DFT results

PKU-5 (Al4B6O15), temperature: 300 by r2SCAN => maximum directional lattice thermal conductivity at 300 K from the Boltzmann transport equation with r2SCAN 22.58 W m-1 K-1, isotopically pure average lattice thermal conductivity at 300 K (r2SCAN, BTE) 14.70 W m-1 K-1, Γ_4ph/Γ_total of heat-carrying phonons at 300 K (r2SCAN, BTE) 6.3 %, Λ at κ_cum/κ_L = 0.5 (r2SCAN phonon BTE, 300 K) 90.4 nm, lattice thermal conductivity κ_a at 300 K from r2SCAN BTE calculations 10.67 W m-1 K-1, r2SCAN lattice thermal conductivity κ_L in the b direction at 300 K from the phonon Boltzmann equation 10.67 W m-1 K-1